DFT results

When the recoil ejection of Al from the surface of uncovered Al(100) substrate (kick 50° from the outward normal at a random open azimuth to the Al atom, which has 8 Al-Al bonds to the surface and is outermost, 1.27 nm² cell at 0 K) is calculated with r2SCAN meta-GGA, the mean length of its Al-Al bonds to the surface (before the kick) is 2.83 Å, the Bader charge of the kicked Al (before the kick) is 0.03 e and the mean Bader charge of the Al bonded to it (before the kick) is 0.00 e.